Computed values

| Crystal | Space group | experimental value | Theory | Result |
|---|---|---|---|---|
| PtAs2 | Pa-3 | a = 5.957 Å (pyrite), density 10.602 g/cm³ | DFT (PBE) | lattice constant a 6.059 Å; density 10.30 g/cm³; mean distance to the nearest neighbour 2.476 Å |
| Na6O2ClI | P4/mmm | - | DFT (PBE) | lattice constant a 4.640 Å; lattice constant c 9.282 Å; density 2.761 g/cm³; mean distance to the nearest neighbour 2.494 Å |